Calculated properties

When monoclinic BrF3PdRbTl [Pm] (ε_biax = +2% in the (001) plane) is calculated with PET-OMat-S (machine-learned potential), the volume is 25 Å^3/atom. We ran WC on tetragonal K3O2Rb [P-4m2] and found that its computed VBM–CBM gap is 1.6 eV. We ran GGA-PBEsol on tetragonal AlRu4Ti5 [P4/mmm] and found that its volume is 14 Å^3/atom. When rhombohedral BeCd2S4Zn [R3m] is calculated with GGA-PBEsol, the elastic constant C13 is 49.10 GPa, the elastic constant C33 is 145.9 GPa, the elastic constant C44 is 20.20 GPa, the Hill-averaged Poisson ratio is 0.345, the longitudinal wave velocity of the polycrystalline aggregate is 4.833 km/s and the shear sound speed (polycrystalline) is 2.349 km/s.